First-principles data

Formula  Case  Method  Remark  Result
amorphous oxide of In and Zn in the atomic ratio 5:1  O atom (bonded to 4 In; 3.35 Å from the defect) (the lower in coupling of 2 such) at an O vacancy with one H 3.7 Å away (charge -1; as H on metal; the missing O was bonded to 3 In; the metals nearest to the vacant site are In at 1.9 Å, In at 2.0 Å, In at 2.4 Å, In at 2.7 Å and Zn at 4.0 Å)  r²SCAN  such values missed their lab check; a learned potential made the glass; the structure isn't a minimum in HSE06; it may ionize in a larger cell; metals trap two of the electrons, and in HSE06 such forms are almost never as stable as charge +1  ¹⁷O C_Q 1.31 MHz; EFG asymmetry parameter η 0.45
hydroxylated α-cristobalite SiO2(101) (single silanols, 4.9 OH/nm²)  band of the Si-O stretch of OH bonded to Si (mixed with the bend of OH bonded to Si; motion of the slab's own bonds; 5 modes per cell) at the reacting site before the step O-H* + Si(nPr)Cl3 → O-Si(nPr)Cl2* + HCl, 1.6 nm² surface cell  r²SCAN+rVV10  such values missed their lab check in r2SCAN+rVV10  intensity-weighted band centre (harmonic) 915 cm^-1; harmonic wavenumber with deuterium substituted for hydrogen 873 cm^-1